DFT results

crystal	system	functional	remark	Arrhenius activation energy for molecular desorption (250 °C) [eV]	log10 of the molecular desorption rate constant in s⁻¹ at 150 °C	log10 of the molecular desorption rate constant in s⁻¹ at 250 °C	log10 of the molecular desorption rate constant in s⁻¹ at 350 °C	log10 of the molecular desorption rate constant in s⁻¹ at 450 °C
OH-terminated amorphous SiO2 (4.1 OH nm⁻²)	tetraisopropoxohafnium adsorbed, supercell area of 1.45 nm²	transition-state theory on optB88-vdW//r²SCAN+rVV10	not checked against measurements; one patch of a glass that a learned potential made; the slab has a lower form	1.86	-0.9	3.3	6.2	8.2